* Hg2CdZnS4 [I-4], temperature: 600, bands: hse06, carriers: electrons, doping: 19: phonons at Γ and the response to a field (r²SCAN+rVV10) static permittivity, as AMSET was given it 14.2, polar phonon's effective energy 24 meV
* AgScSe2 [P3m1], temperature: 300, bands: hse06, carriers: electrons, doping: 19: phonons at Γ and the response to a field (r²SCAN) static permittivity, as AMSET was given it 18.1, polar phonon's effective energy 30 meV
* YInO3 [P63cm]: phonons at Γ and the response to a field (r²SCAN) static permittivity, as AMSET was given it 12.6, polar phonon's effective energy 66 meV
* As2 Ga4 Ge1 Te1 [No. 121]: phonons at Γ and the response to a field (r²SCAN+rVV10) static permittivity, as AMSET was given it 15.0, polar phonon's effective energy 29 meV
* Al1 P1 Se1 Zn1 [No. 29], temperature: 900, bands: hse06, carriers: holes, doping: 19: phonons at Γ and the response to a field (r²SCAN+rVV10) static permittivity, as AMSET was given it 9.4, polar phonon's effective energy 40 meV
* Mg5 O6 Zn1 [No. 12]: phonons at Γ and the response to a field (r²SCAN) static permittivity, as AMSET was given it 11.4, polar phonon's effective energy 82 meV
* Al1 Cu2 Ga1 O4 [No. 164], temperature: 300, bands: hse06, carriers: holes, doping: 19: phonons at Γ and the response to a field (r²SCAN) static permittivity, as AMSET was given it 9.4, polar phonon's effective energy 78 meV
* Ag4 Ge1 O4 [No. 86]: phonons at Γ and the response to a field (r²SCAN) static permittivity, as AMSET was given it 8.9, polar phonon's effective energy 32 meV